First-principles data

compound	space group	system	functional	remark	surface energy [J/m²]
NiFe	P6̄m2	(112̄0) face, 8.6 Å thick	LDA	doubtful: it includes the strain energy of another functional's geometry	3.0
ordered Zr₀.₂Ti₀.₈N	I4/mmm	(110) face, 8.5 Å thick	PET-MAD-S 1.6 (machine-learned potential)	-	1.2
HfSe	P6̄m2	(112̄0) face, 7.0 Å thick	PBEsol	-	1.7
TiSi	Cmmm	(100) face, 9.0 Å thick	PBE	doubtful: it includes the strain energy of another functional's geometry	1.5
B2 RuAl	-	(110) face, 10.6 Å thick	PBEsol	doubtful: it includes the strain energy of another functional's geometry	2.5
alpha-NaFeO2-type SrHfN₂	-	(112̄0) face, 9.9 Å thick	PW91	doubtful: it includes the strain energy of another functional's geometry	1.4
ordered Ga₀.₅Al₀.₅N	R3m	(112̄0) face, 6.3 Å thick	PET-MAD-S 1.6 (machine-learned potential)	-	2.2
Ag₂NiSn	P4/nmm	(100) face, 8.4 Å thick	MS2	doubtful: it includes the strain energy of another functional's geometry	1.2
Al₂Cu	C2/m	(100) face, 13.4 Å thick	PET-MAD-S 1.6 (machine-learned potential)	-	1.1
MnP-type IrSi	Pnma	(100) surface, 8.4 Å film	PBE	-	2.5
TaSiC₂	P3m1	(112̄0) face, 4.8 Å thick	r2SCAN	doubtful: it includes the strain energy of another functional's geometry	2.3
Ni₂GaBi	Pmc2₁	(010) face, 18.0 Å thick	PBEsol	-	0.8